Computed values

Q: What does r2SCAN+rVV10+SOC give for TiSi [Cmcm]?
A: The D(E) averaged from about 0.2 eV below to about 0.2 eV above E_F is 0.355 states/eV per atom and the ⟨v_F⟩ is 3.478 10⁵ m/s.

Task: estimate the AM05 result for PdNi2Ga [P4/mmm, #123] (under biaxial strain of +1.6% in the (110) plane, other dimensions fixed).
Answer: D(E) averaged from about 0.2 eV below to about 0.2 eV above E_F 0.969 states/eV per atom, ⟨v_F⟩ 2.442 10⁵ m/s, spin polarisation in the vicinity of the Fermi level -44.26 %, largest atomic spin magnetic moment 0.344 μ_B, E(ε) − E(0) 7.766 meV per atom and mean in-plane normal stress in the tension-positive convention 6.623 GPa

Task: estimate the HSE12s result for TaNb3C3 [R3m, #160].
Answer: D(E) averaged from about 0.2 eV below to about 0.2 eV above E_F 0.158 states/eV per atom

Q: What does MGGAC give for CdSnSe2 [P4/mmm, #123] (with the lattice vectors of PbSnSe2)?
A: The D(E) averaged from about 0.2 eV below to about 0.2 eV above E_F is 0.134 states/eV per atom.

Task: estimate the LAK result for Zr3FeRh2 [P4/mmm, #123].
Answer: D(E) averaged from about 0.2 eV below to about 0.2 eV above E_F 0.755 states/eV per atom, spin polarisation in the vicinity of the Fermi level 13.15 % and largest atomic spin magnetic moment 2.249 μ_B

Q: What does r2SCAN+D3(BJ) give for MgSrPdAg [R3m, #160]?
A: The D(E) averaged from about 0.2 eV below to about 0.2 eV above E_F is 0.348 states/eV per atom and the ⟨v_F⟩ is 8.021 10⁵ m/s.

Q: What does DFT (LDA) give for TaRhCoZn [I-4m2, #119] (at p = 20 GPa)?
A: The D(E) averaged from about 0.2 eV below to about 0.2 eV above E_F is 0.342 states/eV per atom and the ⟨v_F⟩ is 5.472 10⁵ m/s.

Q: What does HISS give for Ti2VMoN2 [Imm2]?
A: The D(E) averaged from about 0.2 eV below to about 0.2 eV above E_F is 0.350 states/eV per atom.